First-principles data

heavily doped SiGe (F-43m) with 3.7% substitution of Si by C ([C] = 8.7×10²⁰ cm⁻³), ordered alloy, periodic neutral dopants on -43m-symmetry sites, pristine r2SCAN cell / DFT (r2SCAN) (remark: not checked against measurements) / avg. NN bond length at the C atom 2.134 angstrom / C displacement from the substitutional site 0.00 angstrom / mean bond distance between the atom to be replaced and its first neighbours in the perfect host crystal 2.402 angstrom